With r2SCAN+rVV10, we obtain for Ag₂ScCl₇ (space group P-1) a net magnetic moment of 0.0 μB/atom.
Calculations on Co₃WN₅ (space group P3m1) with r2SCAN meta-GGA yield a density of 7.87 g/cm³, an energy above competing phases of 123 meV/atom, a cohesive energy of 5.16 eV/atom and a states at Fermi level of 0.24 per eV per atom.
With r2SCAN+U, we obtain for Cu₃NiO₆ (space group P2₁/c) a density of 6.07 g/cm³, an energy above competing phases of 108 meV/atom and a states at Fermi level of 0.09 per eV per atom.
With r2SCAN meta-GGA, we obtain for VCr₂Cu (space group P4/mmm) a largest atomic moment of 2.70 μB, a magnetisation of 0.82 T and a size of the spin polarisation at Fermi level of 54 %.
With r2SCAN meta-GGA, we obtain for YMgCo₂ (space group Pmma) a computed band gap of 0.0 eV.
Calculations on NiFe5B16N16S6 (space group C2) (double counting: fixed, bands: r2scan, kelvin: 600) with r2SCAN+DMFT at 600 K with a fixed double counting yield a magnetic ions' share of the states at the poorer edge of the gap by DMFT, taken as 0 if there is no gap or a wide band sets it of 0.00 %.
Calculations on Ti₂CrMn₂C₂ (space group I4/mmm) with r2SCAN meta-GGA yield a volume of 12 Å³/atom.
Calculations on the (103) Mo₂Si surface (space group I4/mcm) with r2SCAN meta-GGA yield a surface energy of 2.8 J/m2.